Q: What does DFT-LDA give for AcOH (R-3m) (remark: doubtful: it includes the strain energy of another functional's geometry)?
A: The E_f is -2.41 eV/atom.